Si-site vacancy close to the SiO2/Si0.75Ge0.25(001) interface with relaxed Si0.75Ge0.25, in the Si0.75Ge0.25, 3.8 Å away from interface 1, site bonded to 1 germanium and 3 silicon atoms | hybrid DFT (HSE06) (remark: one site in one model; one charge is only metastable; includes a wider rearrangement of the stack; the carrier is trapped on other atoms nearby; its rebonding leaves an atom further out short of a bond; the defect moves or rebonds away from this site; not converged with the cell's size; this method missed its lab check; includes rebonding) | vertical CTL from q = -2 to q = -1 with respect to the Si0.75Ge0.25 VBM: 0.90 eV | reorganization energy in the final charge state, q = -2 → -1: 0.17 eV | offset ΔQ of the potential energy minima in the configuration coordinate diagram, -1/-2: 30.9 amu^½ Å